First-principles data

We ran transition-state theory on r²SCAN+rVV10 on Si3H8 adsorbed on non-crystalline SiO2 with 4.1 surface OH groups per square nanometer (1.45 nm² cell) (remark: not checked against measurements; one patch of a glass that a learned potential made; the slab has a lower form) and found that its molecular desorption activation energy from the local Arrhenius slope at 250 °C is 0.53 eV, its log10(A_des / s⁻¹) for molecular desorption at 250 °C is 17.1, its log10 of the first-order rate constant for molecular desorption in s⁻¹ at 150 °C is 10.8, its log10 of the first-order rate constant for molecular desorption in s⁻¹ at 250 °C is 12.0 and its log10 of the first-order rate constant for molecular desorption in s⁻¹ at 350 °C is 12.8.
When chlorotrimethylsilane adsorbed on bare W(110) surface (1.13 nm² cell) is calculated with transition-state theory on r²SCAN+rVV10, the molecular desorption activation energy from the local Arrhenius slope at 250 °C is 0.71 eV, the log10(A_des / s⁻¹) for molecular desorption at 250 °C is 15.9, the log10 of the first-order rate constant for molecular desorption in s⁻¹ at 150 °C is 7.5, the log10 of the first-order rate constant for molecular desorption in s⁻¹ at 250 °C is 9.1, the log10 of the first-order rate constant for molecular desorption in s⁻¹ at 350 °C is 10.2 and the log10 of the first-order rate constant for molecular desorption in s⁻¹ at 450 °C is 10.9.
We ran transition-state theory on HSE06-D3(BJ)//r²SCAN+rVV10 on HfI4 adsorbed on a full inhibitor layer of aniline (bound by aniline + OH* → C6H6N* + H2O; 4.2 per nm²), less one molecule per cell, on non-crystalline HfO2 with 6.7 surface OH groups per square nanometer (1.19 nm² cell) (remark: not checked against measurements; one patch of a glass that a learned potential made; with estimated vibrations) and found that its molecular desorption activation energy from the local Arrhenius slope at 250 °C is 0.99 eV, its log10 of the first-order rate constant for molecular desorption in s⁻¹ at 150 °C is 6.0, its log10 of the first-order rate constant for molecular desorption in s⁻¹ at 250 °C is 8.3 and its log10 of the first-order rate constant for molecular desorption in s⁻¹ at 350 °C is 9.8.
When (1-ethyl-1,4-cyclohexadiene)(ethylbenzene)ruthenium adsorbed on a full inhibitor layer of pyridine (bound by pyridine → pyridine*; 2.5 per nm²) on bare Ru(0001) (1.57 nm² cell) is calculated with transition-state theory on rev-vdW-DF2//r²SCAN+rVV10 (remark: not checked against measurements; with estimated vibrations), the molecular desorption activation energy from the local Arrhenius slope at 250 °C is 0.79 eV, the log10 of the first-order rate constant for molecular desorption in s⁻¹ at 150 °C is 9.6, the log10 of the first-order rate constant for molecular desorption in s⁻¹ at 250 °C is 11.4 and the log10 of the first-order rate constant for molecular desorption in s⁻¹ at 350 °C is 12.6.
When RuO4 adsorbed on amorphous Si3N4 with 4.3 F and 4.3 NH per nm² (1.16 nm² cell) is calculated with transition-state theory on HSE06-D3(BJ)//r²SCAN+rVV10 (remark: not checked against measurements; one patch of a glass that a learned potential made; the slab has a lower form), the molecular desorption activation energy from the local Arrhenius slope at 250 °C is 0.52 eV, the log10 of the first-order rate constant for molecular desorption in s⁻¹ at 150 °C is 9.0, the log10 of the first-order rate constant for molecular desorption in s⁻¹ at 250 °C is 10.2, the log10 of the first-order rate constant for molecular desorption in s⁻¹ at 350 °C is 11.0 and the log10 of the first-order rate constant for molecular desorption in s⁻¹ at 450 °C is 11.5.
When bis(ethylcyclopentadienyl)ruthenium adsorbed on a full inhibitor layer of acetic acid (bound by AcOH + OH* → C2H3O2* + H2O; 5.4 per nm²), less one molecule per cell, on amorphous Al2O3 with 7.2 OH per nm² (1.11 nm² cell) is calculated with transition-state theory on ωB97M-V//r²SCAN+rVV10 (remark: not checked against measurements; one patch of a glass that a learned potential made; the reference layer relaxed to a lower form; the slab has a lower form; with estimated vibrations), the molecular desorption activation energy from the local Arrhenius slope at 250 °C is 0.86 eV, the log10 of the first-order rate constant for molecular desorption in s⁻¹ at 150 °C is 8.0, the log10 of the first-order rate constant for molecular desorption in s⁻¹ at 250 °C is 9.9 and the log10 of the first-order rate constant for molecular desorption in s⁻¹ at 350 °C is 11.3.
We ran transition-state theory on optB88-vdW//r²SCAN+rVV10 on triethylaluminium adsorbed on a full inhibitor layer of aniline (bound by aniline → C6H6N* + ½ H2; 2.6 per nm²) on bare Mo(110) surface (1.54 nm² cell) (remark: not checked against measurements; with estimated vibrations) and found that its molecular desorption activation energy from the local Arrhenius slope at 250 °C is 1.20 eV, its log10 of the first-order rate constant for molecular desorption in s⁻¹ at 150 °C is 5.5, its log10 of the first-order rate constant for molecular desorption in s⁻¹ at 250 °C is 8.3 and its log10 of the first-order rate constant for molecular desorption in s⁻¹ at 350 °C is 10.2.